Task: estimate the r2SCAN+rVV10 result for C14H20N2O3 (C2).
Answer: hole effective mass along the b axis 2.7 m_e and a-axis hole effective mass 32 m_e

Task: estimate the r²SCAN result for CaAg10Ga2 (Fmmm).
Answer: perceptual lightness L* 91, a* value 0.00, CIE 1976 b* coordinate 5 and C* 5

Task: estimate the r2SCAN shifted to the HSE06 gap result for KInSi2O6 (C2/c).
Answer: lowest photon energy with direct absorption coefficient α_dir ≥ 1 μm⁻¹ 5.67 eV, theoretical E_onset − Eg 0.17 eV, lowest photon energy with direct absorption coefficient α_dir ≥ 10 μm⁻¹ 7.06 eV, 589 nm absorption coefficient due to k-conserving transitions 0.00 per μm and photovoltaic efficiency limit of a 0.5 μm film from direct optical transitions 0.0 %

Q: What does r²SCAN give for the 99Ru nuclear gamma resonance (NGR) spectrum of SrRuSn2 (P21/m)?
A: The isomer shift (IS) at the Ru site relative to Ru metal is -0.54 mm/s, the electric quadrupole interaction parameter eQV_zz for ruthenium is -0.23 mm/s, the Ru-site Vzz is -2.95 ×10²¹ V/m² and the EFG asymmetry (Ru) is 0.57.